[PBE] orthorhombic MnFePt2 [Pmmm] (remark: not the ground state): average volume per atom = 14.5 Å³/atom